{"formula": "H1 Se1 Tl1", "sg": "No. 11", "xc": "r2SCAN", "conduction-band density of states effective mass [m₀]": 0.60, "electron effective mass in the lightest direction [m₀]": 0.28, "electron effective mass in the heaviest direction [m₀]": 0.61, "CB to CB+1 separation ΔE at the CBM k-point [eV]": 0.41, "density of states effective mass of holes mdh [m₀]": 0.37, "smallest principal effective mass of holes [m₀]": 0.20}